Compound, Symmetry, Theory, Volume [Å³/atom]
Mo3PN4, P3m1, r2SCAN+rVV10, 10
PmScSiO₅, "P1̄, No. 2", r2SCAN+rVV10, 12